1. Fe₉F₃₁ (Amm2): r2SCAN+U theoretical band gap 3.75 eV
2. Ni₂C (Pnnm): r2SCAN meta-GGA formation energy 0.17 eV per atom
3. defect chalcopyrite ZnGa₂Se₄, (100) surface: r2SCAN+rVV10 surface energy 0.66 J/m²
4. BaNi2TiO6 (Cm): r2SCAN+U (remark: the magnetic order is undecided) magnetic moment 0.00 μB per atom
5. FeNi₄Al₆ (Immm): r2SCAN meta-GGA largest atomic moment 1.36 μB, magnetisation 0.00 T, size of the spin polarisation at Fermi level 0.00 %, lead of parallel spins over the best other order -68 meV per magnetic atom
6. Cu₃Si₃B₂ (P1̄): r2SCAN meta-GGA density 4.80 g/cm³, energy above competing phases 116 meV/atom, cohesive energy 4.69 eV/atom, states at Fermi level 0.24 per eV per atom
7. FrRb₃O (Pm3̄m): r2SCAN meta-GGA volume 46.5 Å³ per atom
8. Ru₃O₄ (P2/m): r2SCAN meta-GGA volume 10.9 Å³ per atom
9. Mn₂Au₂O₅ (P2/m): r2SCAN+U magnetic moment 0.78 μB per atom
10. Ti₂RuSi (I4/mcm): r2SCAN meta-GGA (remark: the magnetic order is undecided) magnetic moment 0.26 μB per atom
11. BiP2O6F (P-1): r2SCAN+rVV10 density 4.88 g/cm³, energy above competing phases -11 meV/atom, cohesive energy 5.04 eV/atom
12. LiGaAl2As2Se2 (Pmc21): a photovoltaic cell's simulation (drift-diffusion, with HSE06's gap and AMSET on r2SCAN's bands) cell efficiency under the laser at 520 nm 48.0 %, fill factor under the laser at 520 nm 84 %, short-circuit current per watt under the laser at 520 nm 374 mA/W, open-circuit voltage under the laser at 520 nm 1.52 V
13. HgThMoSe₆ (P1): r2SCAN+rVV10 formation energy -0.94 eV per atom
14. Mg₂NbN₃ (P4₂/mnm): r2SCAN meta-GGA theoretical least direct gap 2.22 eV
15. Y₂Fe₄AlSi₃ (Amm2), double counting: fixed, bands: pbesol, kelvin: 600: PBEsol+DMFT at 600 K with a fixed double counting, paramagnetic paramagnet's gap by DMFT 0.0 eV, mass enhancement by DMFT 2.92, electronic heat capacity coefficient γ by DMFT, per formula unit 100.0 mJ/(mol K²), paramagnet's largest lasting local moment along one axis by DMFT 1.39 μB, largest instantaneous local moment along one axis by DMFT 2.13 μB
16. Ca₄SnO₅ (P2₁/m): r2SCAN meta-GGA density 3.79 g/cm³, energy above competing phases 93 meV/atom, cohesive energy 5.37 eV/atom